Simulation summary

According to LAK on r2SCAN geometries, an O atom (bonded to 1 Ga and 2 Zn; 3.77 Å from the defect) at an O vacancy holding one H (charge +1; as H on metal; the missing O was bonded to 4 Zn; nearest metals Zn at 2.0 Å, Zn at 2.0 Å, Zn at 2.9 Å, Zn at 2.9 Å and Zn at 3.3 Å) in amorphous mixed oxide of indium, gallium and zinc in the atomic proportions 1:3:6 (remark: such values missed their lab check; a learned potential made the glass) has a quadrupole coupling C_Q of ¹⁷O of 4.72 MHz.
At the LAK on r2SCAN geometries level, an O atom (bonded to 1 In and 2 Zn at 1.90 to 2.13 Å) in a-In-Zn-O (cation ratio In:Zn = 2:1) (defect-free, quenched sample 3) (remark: such values missed their lab check; a learned potential made the glass) shows a quadrupole coupling C_Q of ¹⁷O of 3.87 MHz.
At the HSE06 on r2SCAN geometries level, an O atom (bonded to 2 Ga and 1 Zn; 3.13 Å from the defect) at interstitial H (charge -1; as a hydroxyl; nearest metals Ga at 2.3 Å, Zn at 2.5 Å, Ga at 2.7 Å, Zn at 2.8 Å and Ga at 2.9 Å) in a-Ga-Zn-O (cation ratio Ga:Zn = 2:1) (remark: such values missed their lab check; a learned potential made the glass; metals trap two of the electrons) shows a quadrupole coupling C_Q of ¹⁷O of 6.18 MHz.
According to LAK on r2SCAN geometries, an O atom (bonded to 2 In and 1 Ga; 2.82 Å from the defect) at an O vacancy with one H 2.1 Å away (charge -1; as H on metal; the missing O was bonded to 3 Ga; the metals nearest to the vacant site are Ga at 1.7 Å, In at 1.7 Å, Ga at 2.7 Å, Ga at 3.3 Å and Ga at 3.4 Å) in a-In-Ga-O (cation ratio In:Ga = 1:1) (remark: such values missed their lab check; a learned potential made the glass; metals trap two of the electrons, and in HSE06 such forms are almost never as stable as charge +1; includes a lasting rearrangement of the glass) has a quadrupole coupling C_Q of ¹⁷O of 5.83 MHz.
At the r2SCAN level, an O atom (bonded to 4 Zn; 3.72 Å from the defect) at an O vacancy with one H 2.2 Å away (charge -1; as H on metal; the missing O was bonded to 1 In and 3 Zn; the metals nearest to the vacant site are Zn at 1.6 Å, In at 1.9 Å, Zn at 2.1 Å, Zn at 2.2 Å and Zn at 3.2 Å) in amorphous In-Zn oxide (In:Zn = 1:3) (remark: such values missed their lab check; a learned potential made the glass; the structure isn't a minimum in HSE06; it may ionize in a larger cell; metals trap two of the electrons, and in HSE06 such forms are almost never as stable as charge +1) shows a quadrupole coupling C_Q of ¹⁷O of 1.34 MHz and a field-gradient asymmetry η of 0.82.
According to LAK on r2SCAN geometries, an O atom (bonded to 3 Ga; 3.07 Å from the defect) at an O vacancy (charge 0; the missing O was bonded to 2 In and 1 Ga; nearest metals In at 1.7 Å, In at 1.9 Å, Ga at 2.6 Å, Ga at 3.1 Å and Ga at 3.4 Å) in amorphous mixed oxide of indium, gallium and zinc in the atomic proportions 3:2:1 (remark: such values missed their lab check; a learned potential made the glass) has a quadrupole coupling C_Q of ¹⁷O of 4.76 MHz.
At the HSE06 on r2SCAN geometries level, an O atom (bonded to 1 Ga and 3 Zn; 3.19 Å from the defect) at an O vacancy (charge +2; the missing O was bonded to 2 Ga and 1 Zn; nearest metals Ga at 2.0 Å, Ga at 2.4 Å, Zn at 2.7 Å, Ga at 3.5 Å and Ga at 3.7 Å) in a-Ga-Zn-O (cation ratio Ga:Zn = 1:1) (remark: such values missed their lab check; a learned potential made the glass) shows a quadrupole coupling C_Q of ¹⁷O of 3.61 MHz.
According to LAK on r2SCAN geometries, an O atom (bonded to 4 Zn; 3.72 Å from the defect) at interstitial H (charge -1; as a hydroxyl; nearest metals Zn at 2.5 Å, Zn at 2.5 Å, Zn at 2.8 Å, Zn at 2.9 Å and Ga at 3.0 Å) in a-Ga-Zn-O (cation ratio Ga:Zn = 1:5) (remark: such values missed their lab check; a learned potential made the glass; metals trap two of the electrons, and in HSE06 such forms are almost never as stable as charge +1; includes a lasting rearrangement of the glass) has a quadrupole coupling C_Q of ¹⁷O of -1.14 MHz.
According to HSE06 on r2SCAN geometries, an O atom (bonded to 2 In and 1 Ga; to 3 In and 1 Ga without the defect; 2.75 Å from the defect) at an O vacancy (charge +2; the missing O was bonded to 2 In and 1 Ga; nearest metals Ga at 2.0 Å, In at 2.0 Å, In at 2.5 Å, In at 3.4 Å and In at 3.4 Å) in a-In-Ga-O (cation ratio In:Ga = 2:1) (remark: such values missed their lab check; a learned potential made the glass) has a quadrupole coupling C_Q of ¹⁷O of 5.74 MHz.
According to LAK on r2SCAN geometries, an O atom (bonded to 2 In and 2 Zn at 2.01 to 2.22 Å) in amorphous mixed oxide of indium, gallium and zinc in the atomic proportions 5:1:3 (defect-free, quenched sample 6) (remark: such values missed their lab check; a learned potential made the glass) has a quadrupole coupling C_Q of ¹⁷O of 2.44 MHz.
According to LAK on r2SCAN geometries, an O atom (bonded to 2 In and 1 Ga; 2.79 Å from the defect) at an O vacancy (charge 0; the missing O was bonded to 2 Ga and 1 Zn; nearest metals Ga at 1.5 Å, Zn at 1.8 Å, In at 2.5 Å, Ga at 3.0 Å and Zn at 3.2 Å) in amorphous mixed oxide of indium, gallium and zinc in the atomic proportions 2:3:1 (remark: such values missed their lab check; a learned potential made the glass) has a quadrupole coupling C_Q of ¹⁷O of 5.92 MHz.
According to LAK on r2SCAN geometries, an O atom (bonded to 3 In at 2.02 to 2.19 Å) in amorphous mixed oxide of indium, gallium and zinc in the atomic proportions 10:1:1 (defect-free, quenched sample 5) (remark: such values missed their lab check; a learned potential made the glass) has a quadrupole coupling C_Q of ¹⁷O of 4.45 MHz.
According to LAK on r2SCAN geometries, an O atom (bonded to 1 Ga and 2 Zn; 3.76 Å from the defect) at an O vacancy holding one H (charge +1; as H on metal; the missing O was bonded to 1 Ga and 2 Zn; nearest metals Ga at 1.7 Å, Zn at 1.9 Å, Zn at 3.3 Å, Zn at 3.3 Å and Ga at 3.3 Å) in a-Ga-Zn-O (cation ratio Ga:Zn = 1:2) (remark: such values missed their lab check; a learned potential made the glass) has a quadrupole coupling C_Q of ¹⁷O of 4.53 MHz.
According to r2SCAN with semicore states, an O atom (bonded to 1 In and 2 Ga at 1.88 to 2.05 Å) in amorphous mixed oxide of indium, gallium and zinc in the atomic proportions 1:4:1 (defect-free, quenched sample 3) (remark: such values missed their lab check; a learned potential made the glass) has a quadrupole coupling C_Q of ¹⁷O of 5.16 MHz.
At the LAK on r2SCAN geometries level, an O atom (bonded to 4 In at 2.16 to 2.24 Å) in amorphous In2O3 (defect-free, quenched sample 5) (remark: such values missed their lab check; a learned potential made the glass) shows a quadrupole coupling C_Q of ¹⁷O of 1.89 MHz.
At the r2SCAN level, an O atom (bonded to 4 In; 3.66 Å from the defect) at interstitial H (charge -1; as a hydroxyl; nearest metals In at 2.5 Å, In at 2.5 Å, Ga at 2.5 Å, Ga at 2.6 Å and In at 2.6 Å) in a-In-Ga-O (cation ratio In:Ga = 1:2) (remark: such values missed their lab check; a learned potential made the glass; metals trap two of the electrons, and in HSE06 such forms are almost never as stable as charge +1) shows a quadrupole coupling C_Q of ¹⁷O of 2.99 MHz and a field-gradient asymmetry η of 0.53.
According to r2SCAN, an O atom (bonded to 3 Ga; 2.82 Å from the defect) at interstitial H (charge -1; as a hydroxyl; nearest metals Ga at 2.5 Å, Ga at 2.5 Å, Ga at 2.6 Å, Ga at 2.6 Å and Ga at 2.9 Å) in a-In-Ga-O (cation ratio In:Ga = 1:5) (remark: such values missed their lab check; a learned potential made the glass; metals trap two of the electrons, and in HSE06 such forms are almost never as stable as charge +1; includes a lasting rearrangement of the glass) has a quadrupole coupling C_Q of ¹⁷O of 5.61 MHz and a field-gradient asymmetry η of 0.47.
According to LAK on r2SCAN geometries, an O atom (bonded to 1 In, 1 Ga and 1 Zn; 3.73 Å from the defect) at an O vacancy holding one H (charge -1; as H on metal; the missing O was bonded to 2 In and 2 Zn; nearest metals In at 2.0 Å, Zn at 2.0 Å, In at 2.1 Å, Zn at 2.3 Å and Ga at 3.4 Å) in amorphous mixed oxide of indium, gallium and zinc in the atomic proportions 2:1:2 (remark: such values missed their lab check; a learned potential made the glass; it may ionize in a larger cell; metals trap two of the electrons, and in HSE06 such forms are almost never as stable as charge +1) has a quadrupole coupling C_Q of ¹⁷O of 3.42 MHz.
According to r2SCAN, an O atom (bonded to 3 In; to 4 In without the defect; 3.92 Å from the defect) at an O vacancy with one H 2.7 Å away (charge -1; as H on metal; the missing O was bonded to 2 In and 1 Ga; the metals nearest to the vacant site are In at 1.5 Å, Ga at 1.7 Å, In at 2.9 Å, Zn at 3.2 Å and In at 3.3 Å) in amorphous mixed oxide of indium, gallium and zinc in the atomic proportions 3:1:1 (remark: such values missed their lab check; a learned potential made the glass; metals trap two of the electrons, and in HSE06 such forms are almost never as stable as charge +1; includes a lasting rearrangement of the glass) has a quadrupole coupling C_Q of ¹⁷O of 3.64 MHz and a field-gradient asymmetry η of 0.27.
At the HSE06 on r2SCAN geometries level, an O atom (bonded to 1 In and 3 Zn; 3.10 Å from the defect) at an O vacancy (charge +2; the missing O was bonded to 2 In and 2 Zn; nearest metals Zn at 2.3 Å, In at 2.3 Å, In at 2.4 Å, Zn at 2.9 Å and Zn at 3.2 Å) in amorphous In-Ga-Zn oxide (In:Ga:Zn = 1:1:2) (remark: such values missed their lab check; a learned potential made the glass; includes a lasting rearrangement of the glass) shows a quadrupole coupling C_Q of ¹⁷O of 2.89 MHz.
At the LAK on r2SCAN geometries level, an O atom (bonded to 4 Zn at 1.92 to 1.99 Å) in a-In-Zn-O (cation ratio In:Zn = 1:5) (defect-free, quenched sample 5) (remark: such values missed their lab check; a learned potential made the glass) shows a quadrupole coupling C_Q of ¹⁷O of -1.36 MHz.
According to r2SCAN, an O atom (bonded to 2 Ga and 1 Zn; 2.76 Å from the defect) at an O vacancy holding one H (charge -1; as H on metal; the missing O was bonded to 2 In, 1 Ga and 1 Zn; nearest metals In at 1.7 Å, Ga at 2.0 Å, In at 2.4 Å, Zn at 2.7 Å and Zn at 3.4 Å) in amorphous InGaZnO4 with a low mass density of 4.75 g cm⁻³ (remark: such values missed their lab check; a learned potential made the glass; it may ionize in a larger cell; metals trap two of the electrons, and in HSE06 such forms are almost never as stable as charge +1) has a quadrupole coupling C_Q of ¹⁷O of 5.10 MHz and a field-gradient asymmetry η of 0.75.
According to LAK on r2SCAN geometries, an O atom (bonded to 2 Ga and 1 Zn at 1.87 to 1.99 Å) (the lower in coupling of 2 such) in a-Ga-Zn-O (cation ratio Ga:Zn = 5:1) (defect-free, quenched sample 7) (remark: such values missed their lab check; a learned potential made the glass) has a quadrupole coupling C_Q of ¹⁷O of -3.81 MHz.
At the r2SCAN level, an O atom (bonded to 4 In; 2.61 Å from the defect) at interstitial H (charge +1; as a hydroxyl; nearest metals Zn at 2.4 Å, In at 2.6 Å, Zn at 2.7 Å, In at 2.7 Å and In at 2.8 Å) in a-In-Zn-O (cation ratio In:Zn = 5:1) (remark: such values missed their lab check; a learned potential made the glass) shows a quadrupole coupling C_Q of ¹⁷O of 3.62 MHz and a field-gradient asymmetry η of 0.30.